BaSrCaFeO5 (space group Imm2) / optB86b-vdW / theoretical energy band gap: 0.00 eV